Computed values

Q: What does r2SCAN+rVV10 give for Rb8Hg2Al5VTe16 (No. 111)?
A: The formation energy is -0.83 eV per atom.

Task: estimate the DFT-HSE06 result for ordered Mg0.5Cd1.5Sb4SiBr8 (No. 164).
Answer: theoretical band gap 0.83 eV

Q: What does DFT-r2SCAN give for TbFeSi (No. 129)?
A: The volume is 18.2 Å³ per atom.

Q: What does r2SCAN+rVV10 give for KCr2Te4 (No. 166)?
A: The density is 5.61 g/cm³, the energy above competing phases is 35 meV/atom, the cohesive energy is 3.23 eV/atom and the states at Fermi level is 0.30 per eV per atom.

Task: estimate the DFT-r2SCAN result for the (001) surface plane of Zr3O4 (No. 119).
Answer: surface energy 0.41 J/m²

Task: estimate the DFT-r2SCAN result for Zr5Ge4 (No. 1).
Answer: net magnetic moment 0.00 μB per atom

Q: What does DFT-r2SCAN give for a dilute solid solution of tin in YGa2 (No. 191)?
A: The heat of solution of Sn on Y's site is 1.38 eV, the heat of solution of Sn on Y's site at saturation is 1.38 eV, the change of volume by one atom of Sn on Y's site is 6.8 Å³ and the binding energy of Sn on Y's site with a vacancy is 0.32 eV.

Q: What does DFT-r2SCAN give for the (100) surface plane of BeAl2SiO6 (No. 53)?
A: The surface energy is 1.75 J/m².

Task: estimate the r2SCAN+U+rVV10 result for VF4 (No. 53).
Answer: bulk modulus 30 GPa

Q: What does DFT-r2SCAN give for ErZnIn (No. 186)?
A: The density is 8.77 g/cm³, the energy above competing phases is -65 meV/atom and the states at Fermi level is 0.14 per eV per atom.

Task: estimate the DFT-HSE06 result for LiSc8(NH)(NH2)3F20 (No. 1).
Answer: theoretical band gap 5.00 eV

Q: What does r2SCAN+U give for Ca8Ni15AlO24(O2)8 (No. 6)?
A: The volume is 12.8 Å³ per atom.

Q: What does a search for hops corrected in HSE06 (with a learned potential, which alone relaxed some or all structures) give for LuSc3O6 (R3) (ion: Cu, by: interstitial, directions: 1)?
A: The migration barrier for interstitial Cu along the easiest path, by HSE06 is 1.20 eV.

Q: What does r2SCAN+rVV10 give for Ta2MoSi6 (C222)?
A: The density is 8.27 g/cm³, the energy above competing phases is 27 meV/atom, the cohesive energy is 6.19 eV/atom and the states at Fermi level is 0.27 per eV per atom.

Q: What does DFT-r2SCAN give for the (001) surface of Sr7Cu16CdSi8Se32 (C2) (remark: perhaps lowered by a distortion)?
A: The surface energy is 0.49 J/m².

Q: What does DFT-r2SCAN give for the (331) surface plane of Ru2NbAl (No. 225)?
A: The work function is 4.39 eV.

Q: What does DFT-HSE06 give for Cs2MgSn (Cmcm)?
A: The theoretical band gap is 0.00 eV.

Q: What does DFT-r2SCAN give for CaPdZnSi2 (No. 119)?
A: The shear modulus is 54 GPa and the Young's modulus is 138 GPa.

Q: What does r2SCAN+U give for the (110) surface of CuAl2O4 (I41/amd) (remark: may be polar)?
A: The surface energy is 1.72 J/m².

Task: estimate the DFT-r2SCAN result for Cu17AlP9 (No. 25).
Answer: density 6.25 g/cm³, energy above competing phases 21 meV/atom, cohesive energy 3.86 eV/atom and states at Fermi level 0.38 per eV per atom

Task: estimate the r2SCAN+rVV10 result for KAg (No. 225).
Answer: formation energy 0.29 eV per atom

Q: What does DFT-HSE06 give for Al2GeO5 (No. 15)?
A: The theoretical least direct gap is 6.20 eV and the theoretical band gap with spin-orbit coupling is 6.18 eV.

Task: estimate the DFT-r2SCAN result for YPd (Pm-3m).
Answer: formation energy -0.89 eV per atom
Experimentally, YPd (phase not stated) has a formation enthalpy of -190 kJ/mol (298 K, high temperature calorimetry).

Q: What does DFT-HSE06 give for CaSnN2 (No. 141)?
A: The formation energy is -0.32 eV per atom.